According to r2SCAN with HSE06 band edges, the W_Nb defect in Mg3Nb2O8 (Cmce) has a 300 K emission peak width (FWHM) for capture of a VBM hole by the 0 charge state of 0.80 eV. According to r2SCAN + SOC, CaMnPd6 (P4/mmm) has a MAE/V of -0.11 MJ/m³ and an E_MCA of -0.090 meV per magnetic atom.